First-principles data

Within PET-OMat-S (machine-learned potential), SnGeC2 (space group P2_1/m) is found to have a ΔH_mix relative to GeC (R-3m) and SnC (R-3m) of 38.73 meV atom⁻¹.